Computed values

PBEsol, quasi-harmonic to first order gives DyTaOs2 (Fm-3m) a PBEsol coefficient of linear thermal expansion (CLTE) at 300 K, averaged over the three axes of 6.4 ppm/K, an average αL (PBEsol, 300–1000 K) of 6.6 ppm/K and an average Grüneisen parameter at 300 K (PBEsol) of 1.84.

PBEsol, quasi-harmonic to first order predicts that CaNdAlO4 (I4mm) has a PBEsol coefficient of linear thermal expansion (CLTE) at 300 K, averaged over the three axes of 11.7 ppm/K, an average αL (PBEsol, 300–1000 K) of 13.2 ppm/K and an average Grüneisen parameter at 300 K (PBEsol) of 2.10.